Computed values

YScO2 (space group R-3m) by r2SCAN meta-GGA -> K_0 123 GPa